Simulation summary

compound; symmetry; system; theory; volume [A^3/atom]
cubic TiRhCuGa; F-43m, No. 216; +2.4% biaxial strain in the (111) plane; DFT (r2SCAN); 14.2
hexagonal PtIr2Cu3; P-6m2, No. 187; +1.5% biaxial strain in the (0001) plane; rev-vdW-DF2; 13.8
KNaLi2S2; P4mm; -; DFT-PBEsol; 19.5
tetragonal TaVMoRu; P4mm, No. 99; -; DFT (r2SCAN); 15.1
trigonal InGaSSe; P3m1, No. 156; +0.75% biaxial strain in the (0001) plane; PET-OMAD-S+D3(BJ) (machine-learned potential); 23.6
Ba2Bi2O5; P4/mmm; -; DFT (r2SCAN); 18.1
K2AgIrH6; P-3m1; -; rev-vdW-DF2; 15.0
trigonal Cu2HfP2; P-3m1, No. 164; at 8 GPa; r2SCAN+rVV10; 14.3
trigonal TaNbSi3C5; P3m1, No. 156; at 6 GPa; hybrid DFT (HSE06); 11.5
rhombohedral NiZrF6; R-3, No. 148; -; hybrid DFT (HSE06); 16.1
In3Ga3NAs5; Pmm2; -; r2SCAN+SOC; 23.2
monoclinic K2Cu2SeS; C2/m, No. 12; -; hybrid DFT (HSE06); 23.3
orthorhombic B6N5P; Pmm2, No. 25; -; MS0; 6.7
orthorhombic TlInZnSiTe4; I222, No. 23; +0.5% uniaxial strain along [100]; DFT (r2SCAN); 31.0
orthorhombic Zn3Se2S; Cmc2_1, No. 36; -; PET-MAD-S 1.6 (machine-learned potential); 21.7
orthorhombic Ga3AsN2; Cmc2_1, No. 36; -; PET-OMAD-S (machine-learned potential); 14.3
tetragonal Mg5S4Te; I-4m2, No. 119; +2.25% biaxial strain in the (001) plane; mBEEF; 24.7
hexagonal BaHfAs2; P6_3/mmc, No. 194; -; MS-PBEl; 26.4
orthorhombic InGa2P3; Pmm2, No. 25; -; PET-MAD-S 1.6 (machine-learned potential); 22.0
cubic TiAuGa; F-43m, No. 216; -; MS2; 18.2
tetragonal NiAg2In; I4/mmm, No. 139; -; hybrid DFT (HSE06); 16.6
CrB-type YSi; -; -; DFT (r2SCAN); 21.7
orthorhombic Sr2ZnCdC4N8; Amm2, No. 38; -; DFT (r2SCAN); 15.2
ZrPd2O6; P-31m; -1% uniaxial strain along [1-100]; SevenNet-l3i5 (machine-learned potential); 11.8